r²SCAN+rVV10 gives the reaction [C5H7O2]* + Mo(C6H6)2 → [C5H7O2]Mo(C6H6)* + C6H6 at a full inhibitor layer of acetylacetone (enol) (bound by Hacac → C5H7O2* + ½ H2; 3.4 per nm²) on bare TiN(100) (1.78 nm² cell) (remark: a spectator ligand has slipped on or left its metal; an unconfirmed saddle) a reacting Mo–O bond distance at the saddle point of 2.22 Å, a minimum reacting Mo-C separation at the transition state among 6 of 2.25 Å and a TS Mo–C distance (reacting, longest of 6) of 3.44 Å.